Calculated properties

Task: estimate the r2SCAN+rVV10 result for a 3-atom Pt cluster on Cu(100) (lowest flat-lying form).
Answer: minimum Pt-Pt interatomic distance in the cluster 2.56 Å, shortest distance to a surface Cu atom 2.47 Å, sum of the Bader charges of the cluster atoms -1.29 e, sum of the Hirshfeld spin moments of the cluster atoms 0.0 Bohr magnetons and cluster/support interaction energy with the isolated cluster kept at its adsorbed geometry (positive for attraction) 11.44 eV

Q: What does r2SCAN give for In_Ta in a-Ta2N (site-averaged) (remark: not checked against measurements; a learned potential made the glass; only 1 site gave a value; sites were chosen for an easy hop of the host's atom)?
A: The E_b(solute–V_Ta), neighbouring pair, positive for attraction is 0.90 eV.

Task: estimate the r2SCAN+rVV10 result for the reaction Si-H* + MoOCl4 → Si-Cl* + MoHOCl3 on α-cristobalite SiO2(101) with a surface Si-H density of 4.9 nm⁻² (surface cell area 1.63 nm²) (remark: not checked against measurements).
Answer: ΔE_rxn (separated reactants → adsorbed products) -0.68 eV, reaction energy to the fully separated products, referenced to the separated reactants -0.34 eV and E_des of the gaseous product 0.34 eV

Q: What does HSE06 on r2SCAN+rVV10 geometries give for 2H-WS2 (P63/mmc) with As on 6.25% of the S sites (2.3×10²¹ cm⁻³) (bulk layered crystal, periodic array of neutral dopants, at the undoped r2SCAN+rVV10 lattice, no spin-orbit coupling) (remark: this method missed its lab check)?
A: The theoretical doping-induced change in the separation of the host-like conduction and valence band edges is -0.250 eV.

Q: What does transition-state theory on optB88-vdW//r2SCAN+rVV10 give for the reaction N-H* + Hf(NMe2)4 → N-Hf(NMe2)3* + HNMe2 (Hf(NMe2)4 = tetrakis(dimethylamido)hafnium) on OH/NH-covered β-Si3N4(0001), with 6.0 OH nm⁻² and 6.0 NH nm⁻² (at a gas pressure of 10 Pa, in a 1.50 nm² simulation cell) (remark: r2SCAN+rVV10 missed its lab check on sticking probabilities; an upper limit; from a constrained structure, not a true saddle; the slab has a lower form; with estimated vibrations)?
A: The log10 of the forward rate constant from the adsorbed state (s⁻¹) at 250 °C is 7.3.

Task: estimate the PBE0-D3(BJ) result for gaseous HfBr (remark: spin-orbit coupling is treated only roughly).
Answer: dipole moment 1.47 D, energy of the highest occupied molecular orbital -5.17 eV, theoretical HOMO-LUMO separation 3.00 eV, vibrational zero-point energy 1.5 kJ mol⁻¹, molar entropy under standard conditions of pressure, 298 K 269 J/(mol K) and harmonic wavenumber of the most intense infrared absorption 250 1/cm

Q: What does r2SCAN+rVV10 give for initially bare CoSi2(111), ending in a Si-Co-Si trilayer, after adsorbing 12.8 H per nm² (1.10 nm² supercell)?
A: The pre-modification mean Bader charge of surface Si that becomes bonded to 1 added H is 0.41 e, the mean Bader charge of surface Si bonded to 1 added H, after modification is 1.09 e, the mean Si–Co back-bond length before modification, for back bonds that stay intact, surface Si bonded to 1 of the added H is 2.264 Å and the mean d(Si–Co) of intact back bonds, post-modification, surface Si with 1 added H is 2.309 Å.

Task: estimate the a collision-limit estimate on PBE0-D3(BJ) result for the gas-phase reaction PtF2 → PtF + F (remark: not checked against measurements; spin-orbit coupling is treated only roughly).
Answer: log₁₀ of the upper-bound high-pressure-limit rate coefficient in s⁻¹ at 200 °C -29.9, log₁₀ of the upper-bound high-pressure-limit rate coefficient in s⁻¹ at 300 °C -21.7 and log₁₀ of the upper-bound high-pressure-limit rate coefficient in s⁻¹ at 400 °C -16.0

Task: estimate the r2SCAN result for Al on a lattice site in C (Fd-3m, no. 227) (ground-state configuration in each charge state).
Answer: lowest principal elastic dipole moment at charge 0 (positive sign: defect expands the lattice) 23.7 eV, second-largest principal component of the elastic dipole tensor for charge state 0 (positive if the defect expands the lattice) 31.5 eV and highest principal component of the elastic dipole tensor, P_max (charge state 0, positive for expansion of the host) 31.5 eV

Task: estimate the PBEsol result for ZrO2 with the monoclinic P21/c structure and 6.25% cationic substitution by Si (epitaxially strained to the (001) plane of the polar phase at +2% biaxial strain, in its own lowest-energy orientation, single Zr30Si2O64 SQS) (remark: not checked against measurements).
Answer: shortest pseudocubic lattice parameter 5.118 Å, length of the middle pseudocubic axis 5.139 Å and longest edge of the pseudocubic cell 5.396 Å

Q: What does r2SCAN give for Mo at an interstitial site in 4H-SiC (lowest-energy structure on the migration pathway) (remark: a rival form or path lies close; not checked against measurements)?
A: The relaxation volume of the defect with charge +1, electron chemical potential at the VBM is 15.4 Å³ and the defect relaxation volume in charge state +1 at E_F = E_CBM is 15.7 Å³.

Task: estimate the r2SCAN result for interstitial O in amorphous In-Ga-Zn oxide (In:Ga:Zn = 2:1:2) (at a site where it rests at charge 0 as a peroxide ion, with O bonded to Ga at 1.98 Å, In at 2.24 Å, and O bonded to Zn at 1.95 Å, Zn at 1.99 Å, Fermi level at the conduction band minimum, against ½O2) (remark: a learned potential made the glass; not checked against measurements, and a related check on crystals missed; one site in one model).
Answer: charged-state formation energy (q = 0) 0.70 eV and charged-state formation energy (q = -2) -0.67 eV

Q: What does PW6B95-D3(BJ)//ωB97X-D3(BJ) give for the abstraction reaction SiHCl3 + H → SiHCl2 + HCl in the gas phase (remark: the same calculation in ωB97M-V missed its lab check on activation energies)?
A: The doublet TS enthalpy relative to isolated reactants (T = 298 K) is 59.7 kJ mol⁻¹.

Q: What does r2SCAN give for an O atom (bonded to 4 In; 3.93 Å from the defect) at an O vacancy (charge 0; the missing O was bonded to 1 In, 1 Ga and 2 Zn; nearest metals Ga at 1.7 Å, In at 1.9 Å, Zn at 2.0 Å, Zn at 2.6 Å and Ga at 2.8 Å) in amorphous In-Ga-Zn-O (In:Ga:Zn = 2:1:3) (remark: not checked against measurements; a learned potential made the glass; it may ionize in a larger cell; with the core hole its sign may differ)?
A: The initial-state O 1s binding energy relative to the average for oxygen in the defect-free film is -0.06 eV and the O 1s binding energy shift in the initial-state approximation, relative to the same atom without the defect is -0.12 eV.

Task: estimate the r2SCAN ΔSCF on r2SCAN+rVV10 geometries result for a Cl atom (bonded to Mo, and to 2 Co of the surface) of intact adsorbed MoO2Cl2 on bare Co(0001) (coverage 1.19 per nm²) (remark: not checked against measurements; partly dissociated, with a bond stretched by over 18%; at best metastable, as a reacted form is lower).
Answer: ΔE_B(Cl 2p3/2) relative to Mo-bonded Cl in MoO2Cl2 gas with the surface's pre-adsorption work function added -2.83 eV, initial-state contribution to the Cl 2p3/2 core-level shift relative to Cl bonded to Mo in gas-phase MoO2Cl2, with the work function of the adsorbate-free surface added 0.14 eV and Cl 2p3/2 BE shift due to final-state effects, referenced to Cl bound to Mo in MoO2Cl2 vapor (WF of the adsorbate-free surface added to the BE) -2.97 eV

Q: What does ωB97X-D3(BJ) give for gaseous mmp⁺ (singlet, rearranged, cation of: 1-methoxy-2-methyl-2-propoxyl radical)?
A: The algebraically smallest Hirshfeld charge of an individual oxygen atom is -0.13 e and the most positive O net atomic charge by Hirshfeld partitioning is -0.04 e.

Task: estimate the ωB97M-V/SMD//B3LYP-D4 result for the second transition state in the aqueous oxidation of the Si-Si bond of Si(SiH3)2(OH)-SiH3 (a cluster model of silicon) by H2O2 with HCl (3 further explicit waters, etchant at 1 mol/L, its parts already together, multistep oxidation; at this point: Si-O forms, Si-Si breaks, O-O breaks and 2 H transfers).
Answer: Wiberg bond index of the Si–Si bond to the leaving group 0.69, IAO partial charge of the central Si 0.71 e and intrinsic atomic orbital (IAO) charge of the departing silicon 0.29 e

Q: What does r2SCAN-D4//ωB97X-D3(BJ) give for the gas-phase reaction MoOCl4 + SiF(OH)(OSiH3)2 → MoO(OSiF(OSiH3)2)Cl3 + HCl (second reactant: a molecular model of a silanol beside a fluoride; surface modeled: silica) (remark: not checked against measurements)?
A: The enthalpy of the singlet transition state relative to the separated reactants at 298 K is 3.4 kJ mol⁻¹.

Task: estimate the LAK on r2SCAN geometries result for a Zn atom (neighbours O at 1.96, 2.01, 2.04 and 2.21 Å; H at 1.66 Å; nearest metal Ga at 2.91 Å; 1.66 Å from the defect) at interstitial H (charge 0; as H on metal; nearest metals Zn at 1.7 Å, Ga at 2.4 Å, In at 2.7 Å, Zn at 2.8 Å and Ga at 2.9 Å) in amorphous form of InGaZnO4 (remark: a learned potential made the glass; the structure isn't a minimum in HSE06; the isotropic part lacks core polarization; this form is never the stable one in HSE06).
Answer: ⁶⁷Zn isotropic hf coupling 6.0 MHz, smallest-magnitude principal value of the ⁶⁷Zn hyperfine tensor 8.6 MHz, intermediate-magnitude principal component of the zinc-67 hyperfine interaction -16.3 MHz and principal value of A(⁶⁷Zn) with the largest magnitude 25.8 MHz

Task: estimate the B2GP-PLYP-D3(BJ)//ωB97X-D3(BJ) result for dissociative electron attachment to gas-phase Fe(CO)4(NH3) producing Fe(CO)3(NH3)⁻ and CO (remark: not checked against measurements; the double hybrid and the other functionals disagree).
Answer: E_th (thermochemical, 0 K) 2.75 eV

Task: estimate the r2SCAN + a Boltzmann size-effect model result for NiCuSb2 (P-3m1, no. 164) ((11-20) single crystal, in-plane transport perpendicular to [0001], fully diffuse surface scattering (p = 0)) (remark: not checked against measurements; its bulk resistivity comes from a calculation that missed its lab check).
Answer: electrical resistivity at T = 295 K for a square cross-section interconnect line with 5 nm width 29.1 micro-ohm cm, electrical resistivity at T = 295 K for a square cross-section interconnect line with 10 nm width 18.5 micro-ohm cm and electrical resistivity at T = 295 K for a square cross-section interconnect line with 20 nm width 13.1 micro-ohm cm

Q: What does r2SCAN + Boltzmann transport with a constant mean free path give for La4Al5Br2 (Cmmm) (r2SCAN structure, axes c < a < b) (remark: this method missed its lab check; so anisotropic that a polycrystal's value can lie far from the mean)?
A: The 295 K ordinary Hall coeff. (low field, B along a, − for electrons, + for holes) is -8.27 ×10⁻¹⁰ m³/C, the ordinary low-field Hall coefficient R_H for B ∥ b at 295 K (negative for electrons) is -6.04 ×10⁻¹⁰ m³/C, the normal Hall coefficient at 295 K in a weak magnetic field parallel to c (negative for n-type conduction) is -6.87 ×10⁻¹⁰ m³/C and the ordinary Hall coefficient R_0 in the weak-field limit at 295 K, averaged over directions (negative for electron-like carriers) is -7.06 ×10⁻¹⁰ m³/C.

Q: What does RPBE//rev-vdW-DF2 give for the BHOC(CH3)(CHC(CH3)(O)) surface species on Ir(211) (remark: the same calculation in rev-vdW-DF2 missed its lab check)?
A: The formation energy with BH3(g), H2O(g), CH4(g) and H2(g) as reference species is 3.63 eV.

Task: estimate the r2SCAN + defect scattering theory result for an Os vacancy defect in Os2Al3 (I4/mmm, no. 139) (remark: not checked against measurements; spin-orbit coupling would change it).
Answer: Tr(Δρ_0)/(3c) (c → 0) 31.5 μΩ cm per at.%, specific residual resistivity along the a axis (dilute limit) 20.3 μΩ cm per at.% and specific residual resistivity along the c axis (dilute limit) 53.8 μΩ cm per at.%

Q: What does LAK on r2SCAN geometries give for an O atom (bonded to 3 In at 2.07 to 2.15 Å) in amorphous indium-zinc oxide (1:1 In:Zn) (no defects, quench #3) (remark: such values missed their lab check; a learned potential made the glass)?
A: The C_Q (e²qQ/h) of ¹⁷O is 2.37 MHz.

Task: estimate the rev-vdW-DF2 result for N substituting for Se in free-standing monolayer 1T-HfSe2 (remark: a shallow level, mostly set by the cell's size; depends on the cell's size; such values missed their lab check).
Answer: (0/−) level relative to the valence band maximum 0.16 eV, (0/−) level's depth below the conduction band minimum 0.41 eV and defect level ε(0/-1) with respect to the vacuum level -5.54 eV

Q: What does r2SCAN+rVV10 give for BF3 on hydroxylated monoclinic ZrO2(-111) with 4.5 bridging OH per nm² (molecular adsorption, coverage 0.75 nm⁻²) (remark: not checked against measurements; a bond of the surface opens)?
A: The ΔE_ads (negative means binding) is -2.29 eV.

Task: estimate the PBEsol on HSE06 geometries result for B at an interstitial site in diamond cubic Si (charge 0, spin 1/2, about Cs symmetry, nucleus: Si with 1 B at 2.02 Å and 3 Si at 2.35 to 2.38 Å, 2.02 Å from the atom with the most spin) (remark: this charge is never the stable one; the isotropic part lacks core polarization).
Answer: isotropic ²⁹Si hyperfine parameter A_iso -22.8 MHz and anisotropic ²⁹Si hyperfine constant b (A∥ = a + 2b) -0.43 MHz

Q: What does rev-vdW-DF2//r2SCAN+rVV10 give for the reaction OH(surface) + 1/2 Br2(g) → Br(surface) + 1/2 O2(g) + 1/2 H2(g) on rearranged variant of OH/a-Al2O3 after 5.4 Br-for-OH substitutions per nm² (1.11 nm² supercell) (remark: not checked against measurements; a rebuilt layer, which a real surface needn't reach; one patch of a glass that a learned potential made)?
A: The average ΔE of reaction over the coverage range from zero to the present coverage is 2.06 eV.

Task: estimate the HSE06 result for F at an interstitial site in B4 ZnO (remark: a lower state may be missing; the host's gap may be too narrow; this method missed its lab check).
Answer: (0/−) level relative to the valence band maximum 0.87 eV and (0/−) level's depth below the conduction band minimum 1.67 eV

Q: What does PBEsol ΔSCF on r2SCAN+rVV10 geometries give for a Zn atom (in C2H5Zn; bonded to C, and to 2 O of the surface) of the adsorbed product of the step O-H* + ZnEt2 → O-ZnEt* + C2H6 on hydroxylated monoclinic HfO2(-111) surface (2.3 terminal OH/nm², 2.3 bridging OH/nm²) (areal coverage of 0.76 per square nanometer) (remark: not checked against measurements; the product may have lower forms)?
A: The core-level Zn 2p3/2 binding-energy shift (relative to Zn bonded to 2 C in gaseous ZnEt2) is -1.61 eV.

Task: estimate the B3LYP-D4/C-PCM with no outer waters result for [Cu(C4H2O4)(H2O)3] in water (square pyramidal, doublet, ligand bound by 2 carboxyl O; ligand, in any protonation state: maleate).
Answer: maximum harmonic vibrational wavenumber 3837 1/cm